{"formula": "gas-phase dissociative electron attachment e⁻ + Ni(OH)(acac) → Ni(acac)⁻ + OH", "case": "acac: acetylacetonato", "xc": "ωB97M-V//ωB97X-D3(BJ)", "remark": "not checked against measurements", "thermochemical threshold energy at 0 K [eV]": 3.31}